Mn2SCl2 (space group P-3m1) was studied in r2SCAN+rVV10, where its E_exf equals 14.5 meV/Å², its exfoliation energy E_exf equals 34 meV per atom, its monolayer ionization energy equals 6.61 eV and its χ (monolayer) equals 4.14 eV.